Compound & Space group & System & Functional & Result \\
\hline
InCa$_2$KBr$_6$ & R3, rhombohedral & cell parameters taken from KSr$_2$InBr$_6$ & r2SCAN & mean nearest-neighbour distance 3.030 Å; Ca-site bond length averaged over the 6 nearest neighbours 2.967 Å \\
Al$_2$BPAs$_2$ & P3m1, trigonal & under biaxial strain of +1% in the (0001) plane, other dimensions fixed & r2SCAN & mean nearest-neighbour distance 2.263 Å; shortest bond length from Al to its first coordination sphere 2.370 Å; longest Al bond length in the first coordination shell 2.438 Å \\
BaPdCdGa & R3m & on the lattice of BaPdInGa & r2SCAN & mean nearest-neighbour distance 2.892 Å; Cd-site bond length averaged over the 6 nearest neighbours 2.829 Å \\
Al$_2$Ti & Cmmm, orthorhombic & strained +4.5% in shear between [100] and [001] & r2SCAN & mean nearest-neighbour distance 2.719 Å; shortest bond length from Ti to its first coordination sphere 2.721 Å; longest Ti bond length in the first coordination shell 2.989 Å \\
PtSeBr$_2$ & P2$_1$/m, monoclinic & cell parameters taken from PtTeBr$_2$ & r2SCAN+rVV10 & mean nearest-neighbour distance 2.483 Å; Se-site bond length averaged over the 4 nearest neighbours 2.534 Å \\
CdI2-type hafnium disulfide & - & under biaxial strain of +1.5% in the (0001) plane, other dimensions fixed & r2SCAN+D3(BJ) & mean nearest-neighbour distance 2.547 Å; shortest bond length from Hf to its first coordination sphere 2.547 Å; longest Hf bond length in the first coordination shell 2.547 Å \\
ordered NaBr$_{0.25}$Cl$_{0.75}$ & Amm2, orthorhombic & cell parameters taken from Ag$_4$BrCl$_3$ & PBEsol & mean nearest-neighbour distance 2.547 Å; Na-site bond length averaged over the 4 nearest neighbours 2.584 Å \\
GaInS$_3$ & P2$_1$/m, monoclinic & cell parameters taken from InGaSe$_3$ & rVV10 & mean nearest-neighbour distance 2.426 Å; S-site bond length averaged over the 3 nearest neighbours 2.550 Å \\
ordered NbAs$_{0.125}$P$_{0.875}$ & Cmm2, orthorhombic & under biaxial strain of +1.6% in the (010) plane, other dimensions fixed & r2SCAN & mean nearest-neighbour distance 2.570 Å; shortest bond length from P to its first coordination sphere 2.561 Å; longest P bond length in the first coordination shell 2.593 Å \\
GaY$_2$Te & R$\bar{3}$m, rhombohedral & cell parameters taken from La$_2$GaTe & r2SCAN & mean nearest-neighbour distance 3.166 Å; Y-site bond length averaged over the 6 nearest neighbours 3.218 Å \\
nickel diarsenide & Pnnm, orthorhombic & cell parameters taken from NiP$_2$ & r2SCAN & mean nearest-neighbour distance 2.206 Å; As-site bond length averaged over the 4 nearest neighbours 2.266 Å \\
Pb$_5$Sn$_3$O$_{12}$ & P1, triclinic & under biaxial strain of +1% in the (001) plane, other dimensions fixed & r2SCAN & mean nearest-neighbour distance 2.126 Å; shortest bond length from O to its first coordination sphere 2.014 Å; longest O bond length in the first coordination shell 2.361 Å \\
InScY$_2$N$_4$ & Pmm2, orthorhombic & uniaxially strained by -3.6% along [001], zero transverse strain & r2SCAN & mean nearest-neighbour distance 2.294 Å; shortest bond length from Y to its first coordination sphere 2.314 Å; longest Y bond length in the first coordination shell 2.406 Å \\
NbK$_2$SbO$_6$ & Fm$\bar{3}$m, cubic & cell parameters taken from K$_2$NbBiO$_6$ & r2SCAN & mean nearest-neighbour distance 2.206 Å; Sb-site bond length averaged over the 6 nearest neighbours 2.044 Å \\
CdRuPdIn & F-43m & on the lattice of MgRuPdIn & r2SCAN & mean nearest-neighbour distance 2.748 Å; Cd-site bond length averaged over the 8 nearest neighbours 2.748 Å \\
ordered GaAs$_{0.2}$Sb$_{0.8}$ & I$\bar{4}$m2, tetragonal & cell parameters taken from In$_5$AsSb$_4$ & r2SCAN & mean nearest-neighbour distance 2.791 Å; Ga-site bond length averaged over the 4 nearest neighbours 2.802 Å \\
BiSrRaAsO$_6$ & R3, rhombohedral & cell parameters taken from BaSrBiAsO$_6$ & HSE06 & mean nearest-neighbour distance 2.066 Å; Ra-site bond length averaged over the 9 nearest neighbours 2.872 Å \\
cubic perovskite rubidium magnesium chloride & - & under biaxial strain of +1% in the (110) plane, other dimensions fixed & r2SCAN & mean nearest-neighbour distance 2.723 Å; shortest bond length from Rb to its first coordination sphere 3.540 Å; longest Rb bond length in the first coordination shell 3.575 Å \\
Mg2C & Fm-3m & +2.25% biaxial strain in the (110) plane, other dimensions held & r2SCAN & mean nearest-neighbour distance 2.363 Å; shortest bond length from Mg to its first coordination sphere 2.363 Å; longest Mg bond length in the first coordination shell 2.403 Å \\
Al$_2$InGaO$_6$ & P$\bar{3}$m1, trigonal & cell parameters taken from ScInAl$_2$O$_6$ & HSE06 & mean nearest-neighbour distance 1.932 Å; Ga-site bond length averaged over the 6 nearest neighbours 2.088 Å \\
strontium hexafluoroplumbate & P312, trigonal & cell parameters taken from SrSnF$_6$ & r2SCAN & mean nearest-neighbour distance 2.108 Å; Pb-site bond length averaged over the 6 nearest neighbours 2.066 Å \\
ordered Hf$_{0.5}$Zr$_{1.5}$Zn & P4mm, tetragonal & cell parameters taken from HfZr$_3$Cu$_2$ & r2SCAN & mean nearest-neighbour distance 2.857 Å; Zn-site bond length averaged over the 12 nearest neighbours 2.974 Å \\
Zn$_2$MgS$_3$ & P3m1, trigonal & cell parameters taken from MgZn$_2$Se$_3$ & r2SCAN & mean nearest-neighbour distance 2.461 Å; S-site bond length averaged over the 4 nearest neighbours 2.493 Å \\
NbMoAg2Al4 & P-4m2 & on the lattice of NbMoCu2Al4 & r2SCAN & mean nearest-neighbour distance 2.596 Å; Ag-site bond length averaged over the 12 nearest neighbours 2.757 Å \\
Al$_3$GaPAs$_3$ & Cm, monoclinic & under biaxial strain of -1.5% in the (010) plane, other dimensions fixed & r2SCAN & mean nearest-neighbour distance 2.388 Å; shortest bond length from P to its first coordination sphere 2.352 Å; longest P bond length in the first coordination shell 2.381 Å \\
Cd$_2$GeTe$_4$ & I$\bar{4}$, tetragonal & cell parameters taken from Hg$_2$GeTe$_4$ & HSE06 & mean nearest-neighbour distance 2.673 Å; Cd-site bond length averaged over the 4 nearest neighbours 2.852 Å \\
indium(III) telluride & R$\bar{3}$c, rhombohedral & cell parameters taken from Sc$_2$Te$_3$ & r2SCAN & mean nearest-neighbour distance 2.855 Å; In-site bond length averaged over the 6 nearest neighbours 2.926 Å \\
PbSi2CGe2 & Imm2 & on the lattice of SnSi2CGe2 & r2SCAN & mean nearest-neighbour distance 2.229 Å; Pb-site bond length averaged over the 2 nearest neighbours 2.330 Å \\
CuBa$_2$N$_2$ & I4/mmm, tetragonal & cell parameters taken from Ca$_2$CuN$_2$ & r2SCAN & mean nearest-neighbour distance 2.030 Å; Ba-site bond length averaged over the 5 nearest neighbours 2.514 Å \\
Ir$_2$Zr & Cmmm, orthorhombic & cell parameters taken from TiIr$_2$ & r2SCAN & mean nearest-neighbour distance 2.673 Å; Zr-site bond length averaged over the 12 nearest neighbours 2.760 Å \\
B$_4$N$_2$PAs & P3m1, trigonal & strained +0.75% in shear between [11$\bar{2}$0] and [0001] & r2SCAN & mean nearest-neighbour distance 1.710 Å; shortest bond length from As to its first coordination sphere 1.914 Å; longest As bond length in the first coordination shell 2.062 Å \\
AlRu$_5$ & P$\bar{6}$2m, hexagonal & cell parameters taken from Cu$_5$Al & r2SCAN & mean nearest-neighbour distance 2.543 Å; Ru-site bond length averaged over the 12 nearest neighbours 2.560 Å \\